Compound & Space group & System & Theory & Calculated band gap Eg [eV] & experimental value \\
\hline
BN & - & two-dimensional (2D) nanosheet & HSE06 hybrid DFT & 5.63 & - \\
TiSnTe4(110) slab & #74 & 8.5 Å thick film & GGA-PBE & 0.00 & - \\
Sm & #166 & - & GGA-PBE & 0.00 & band gap = 0 eV (α, a metal, no gap) \\
SnGeS2TeSe & - & two-dimensional (2D) nanosheet & HSE06 hybrid DFT & 0.00 & - \\